DFT results

| compound | case | method | remark | result |
|---|---|---|---|---|
| rock-salt BaO with 2 Ca for Ba in 16 formula units | one quasi-random cell, stress-free, space group Fmmm | r2SCAN+rVV10 | not checked against measurements; its symmetry isn't settled | effective coordination number of Ba 5.9; largest displacement of Ba from its ideal site 0.07 Å; largest displacement of O from its ideal site 0.20 Å |
| Ba/Hf co-doped SrTiO3 perovskite (1 Ba replacing Sr and 1 Hf replacing Ti per 8 f.u.) | one quasi-random cell, stress-free, space group R3 | r2SCAN+rVV10 | not checked against measurements | effective coordination number of Ba 11.6; largest displacement of Ba from its ideal site 0.08 Å; mean bond length of Ti 1.950 Å; shortest bond of Ti 1.873 Å; effective coordination number of Ti 5.7; largest displacement of Ti from its ideal site 0.14 Å |
| tetragonal (P42/nmc) Hf0.5Zr0.5O2 with Ba on 6.25% of the cation sites and compensating vacancies on 3.12% of the O sites | clamped to the polar phase's (001) plane at 0% biaxial strain, in its own lowest orientation, one quasi-random Hf15Zr15Ba2O62 cell | r2SCAN+rVV10 | the tetragonal cell is distorted, and is tetragonal only on average | effective coordination number of Ba 7.4; mean bond length of Ba 2.609 Å; effective coordination number of Hf 6.5; mean bond length of Hf 2.125 Å; effective coordination number of Zr 6.6; mean bond length of Zr 2.148 Å |